Simulation summary

Crystal & Symmetry & System & experimental value & Method & Remark & Result \\
\hline
anti-ThCr2Si2-type La$_2$BiO$_2$ (101)/cubic Si (100) interface & - & - & - & r2SCAN+rVV10 & this method failed a lab check: work of separation & work of separation (WoS) 1.70 J/m^2 \\
orthorhombic SrSnO$_3$ (101)/orthorhombic BiInO$_3$ (110) interface, coincidence cell 3 & - & - & - & r2SCAN+rVV10 with HSE06 band edges & - & VBO (SrSnO$_3$ relative to BiInO$_3$) -1.28 eV; CBO (SrSnO$_3$ relative to BiInO$_3$) -1.55 eV \\
Hg$_x$Cd$_{1-x}$Te (x = 0.6875)/Cd$_x$Mg$_{1-x}$Te (x = 0.625) (substrate: CdTe(001)) & - & - & - & HSE06 + SOC & - & CBO (Cd$_{0.625}$Mg$_{0.375}$Te relative to Hg$_{0.6875}$Cd$_{0.3125}$Te) 1.16 eV; VBO (Hg$_{0.6875}$Cd$_{0.3125}$Te relative to Cd$_{0.625}$Mg$_{0.375}$Te) 0.564 eV; calculated band gap of Hg$_{0.6875}$Cd$_{0.3125}$Te 0.105 eV; calculated band gap of Cd$_{0.625}$Mg$_{0.375}$Te 1.83 eV \\
SrTiO3/SrGeO3 on LaAl0.5Ga0.5O3(001) & - & - & - & a dielectric-dependent hybrid + SOC & - & VBO (SrTiO$_3$ relative to SrGeO$_3$) 0.122 eV; calculated band gap of SrTiO$_3$ 3.58 eV; calculated band gap of SrGeO$_3$ 2.39 eV \\
tetragonal MgF$_2$ (100)/orthorhombic Te$_2$SO$_7$ (010) interface, coincidence cell 3 & - & - & - & r2SCAN+rVV10 & - & work of separation (WoS) 0.300 J/m^2; minimum atom–atom distance between film and substrate 2.12 Å; interface dipole potential 0.972 eV \\
cubic PbTe (100)/tetragonal HgCdTe$_2$ (001) [zincblende (100)] interface & - & - & - & r2SCAN+rVV10 with HSE06 band edges & - & VBO (PbTe relative to HgCdTe$_2$) 0.413 eV; CBO (PbTe relative to HgCdTe$_2$) 0.366 eV \\
cubic GaAs (110)/cubic AlAs (110) interface & - & - & the interface of GaAs with AlAs: valence band offset = 0.56 eV (GaAs's edge is the higher), conduction band offset = 0.29 eV (AlAs's edge is the higher, 300 K) & r2SCAN+rVV10 with HSE06 band edges & - & VBO (GaAs relative to AlAs) 0.645 eV; CBO (GaAs relative to AlAs) -0.0289 eV \\
P4/nmm BiOCl(001) on F-43m ZnTe(100) & - & - & - & r2SCAN+rVV10 with HSE06 band edges & - & VBO (BiOCl relative to ZnTe) -3.43 eV; CBO (BiOCl relative to ZnTe) -2.10 eV \\
bilayer with ZrSeS on top of WSSe & - & - & - & r2SCAN+rVV10 & - & areal binding energy 15.6 meV/Å²; interfacial distance 3.48 Å; interface dipole energy 0.0888 eV \\
P-3m1 Ta2C(10-10) on 4H SiC(10-10), fit 3 & - & - & - & r2SCAN+rVV10 & - & minimum atom–atom distance between film and substrate 2.32 Å; interface dipole potential -0.481 eV \\
Y (0001) on LiF (110) (rock salt structure) & - & - & - & r2SCAN+rVV10 & this method failed a lab check: a work of adhesion's change between two substrates & interfacial cleavage energy 0.850 J/m^2; work of adhesion W$_{ad}$ (at most 2γ_metal) 0.848 J/m^2; contact angle 107 deg \\
η-Ti$_3$N$_2$ & R$\bar{3}$m & partner: GaN(10-10), face: (0 0 1) & - & r2SCAN+rVV10 & - & interfacial adhesion work with GaN(10$\bar{1}$0) computed using r2SCAN+rVV10 3.85 J/m^2 \\
rhombohedral KBrO$_3$ (11$\bar{2}$0)/rhombohedral SbI$_3$ (0001) interface & - & - & - & r2SCAN+rVV10 & - & work of separation (WoS) 0.177 J/m^2; minimum atom–atom distance between film and substrate 3.08 Å; interface dipole potential -0.00436 eV \\
tetragonal CaMoO$_4$ (001)/spinel MgIn$_2$S$_4$ (100) interface & - & - & - & r2SCAN+rVV10 & - & work of separation (WoS) 0.674 J/m^2; minimum atom–atom distance between film and substrate 2.14 Å; interface dipole potential -2.74 eV \\
bcc Na (111)/hexagonal K$_3$Sb (0001) interface & - & - & - & r2SCAN+rVV10 & - & minimum atom–atom distance between film and substrate 3.16 Å; interface dipole potential 1.04 eV \\
half-Heusler ThNiSn (110)/orthorhombic Sb$_2$S$_3$ (100) interface & - & - & - & r2SCAN+rVV10 & - & work of separation (WoS) 1.81 J/m^2; minimum atom–atom distance between film and substrate 2.26 Å; interface dipole potential -0.919 eV \\
TiO$_2$ (112) (I4$_1$/amd)/cubic ZnS (100) interface, coincidence cell 2 & - & - & - & r2SCAN+rVV10 with HSE06 band edges & - & VBO (TiO$_2$ relative to ZnS) -1.48 eV; CBO (TiO$_2$ relative to ZnS) -1.29 eV \\
monoclinic Pt$_5$Se$_4$ (001)/cubic VH$_2$ (110) interface & - & - & - & r2SCAN+rVV10 & - & work of separation (WoS) 1.76 J/m^2; minimum atom–atom distance between film and substrate 2.12 Å; Φ(Pt$_5$Se$_4$) − Φ(VH$_2$) 1.61 eV \\
rhombohedral Ti$_5$Al$_2$C$_3$ (0001)/hexagonal GaN (10$\bar{1}$0) interface & - & - & - & r2SCAN+rVV10 & - & minimum atom–atom distance between film and substrate 2.03 Å; interface dipole potential 0.663 eV \\
hexagonal YGa$_2$ (0001)/fcc Cu (100) interface, coincidence cell 4 & - & - & - & r2SCAN+rVV10 & - & work of separation (WoS) 2.71 J/m^2; minimum atom–atom distance between film and substrate 2.61 Å; Φ(YGa$_2$) − Φ(Cu) -1.12 eV \\
cubic HfC (100) contact to hexagonal AlN (11$\bar{2}$0) & - & - & - & r2SCAN+rVV10 with HSE06 band edges & this method failed a lab check: a barrier's change between two metals on one substrate & φ$_{Bn}$ 3.17 eV; φ$_{Bp}$ 2.48 eV \\
P3121 GaAsO4(0001) on P3121 GaPO4(0001), fit 2 & - & - & - & r2SCAN+rVV10 & - & minimum atom–atom distance between film and substrate 1.83 Å \\
Ru (10$\bar{1}$1)–ML Sb$_2$Te$_3$ interface & - & - & - & r2SCAN+rVV10 & the sheet didn't stay whole & unrelaxed work of separation W$_{sep}$ 3.85 J/m^2; vertical separation d$_z$ at the interface 1.94 Å; contact work function 5.07 eV; change in E$_{vac}$ after adding the 2D layer -0.449 eV \\
monoclinic Ga$_2$O$_3$ (100)/rock-salt MgO (100) interface & - & - & - & r2SCAN+rVV10 with HSE06 band edges & - & VBO (Ga$_2$O$_3$ relative to MgO) -0.527 eV; CBO (Ga$_2$O$_3$ relative to MgO) -3.05 eV \\
c-BN (100)/cubic Si (100) interface & - & - & - & r2SCAN+rVV10 with HSE06 band edges & - & VBO (BN relative to Si) -3.19 eV; CBO (BN relative to Si) 1.49 eV \\
D0a TaNi$_3$ (010) contact to cubic BAs (110) & - & - & - & r2SCAN+rVV10 with HSE06 band edges & this method failed a lab check: a barrier's change between two metals on one substrate & φ$_{Bn}$ 1.40 eV; φ$_{Bp}$ 0.357 eV \\
LaIrSiO & P4/nmm & - & - & r²SCAN & - & magnetization M 0.00 μ_B/atom \\
cubic KCl (100)/cubic InAs (110) interface, coincidence cell 2 & - & - & - & r2SCAN+rVV10 with HSE06 band edges & - & VBO (KCl relative to InAs) -3.08 eV; CBO (KCl relative to InAs) 3.23 eV \\
cubic RbCl (100)/orthorhombic InI (010) interface, coincidence cell 2 & - & - & - & r2SCAN+rVV10 with HSE06 band edges & - & VBO (RbCl relative to InI) -2.79 eV; CBO (RbCl relative to InI) 2.09 eV \\
cubic NaBr (110)/tetragonal Na$_2$HgO$_2$ (110) interface, coincidence cell 2 & - & - & - & r2SCAN+rVV10 & - & work of separation (WoS) 0.416 J/m^2; minimum atom–atom distance between film and substrate 2.36 Å; interface dipole potential 0.480 eV \\
orthorhombic Sr$_3$GeO (010)/monoclinic Nb$_2$O$_5$ (111) interface & - & - & - & r2SCAN+rVV10 with HSE06 band edges & - & VBO (Sr$_3$GeO relative to Nb$_2$O$_5$) 4.03 eV; CBO (Sr$_3$GeO relative to Nb$_2$O$_5$) 0.579 eV \\
orthorhombic BaSiN$_2$ (010)/hexagonal GaN (11$\bar{2}$0) interface & - & - & - & r2SCAN+rVV10 with HSE06 band edges & - & VBO (BaSiN$_2$ relative to GaN) 2.49 eV; CBO (BaSiN$_2$ relative to GaN) 3.43 eV \\